DFT results

- BiGe2S5Sb (Cm, No. 8): PBEsol (remark: without LO-TO splitting) top zone-centre optical mode 259 cm⁻¹
- CaGeLa2N (P4/mmm, No. 123), at the lattice parameters of CaLa2SnN: PBEsol (remark: without LO-TO splitting) top zone-centre optical mode 300 cm⁻¹
- Ge2Pb3Sn (P3m1, No. 156): r²SCAN (remark: without LO-TO splitting) top zone-centre optical mode 226 cm⁻¹
- Sc3GaN4 (Cmmm), -1.5% biaxial strain in the (010) plane, other dimensions held: PET-OMAD-S (machine-learned potential) (remark: without LO-TO splitting) top zone-centre optical mode 701 cm⁻¹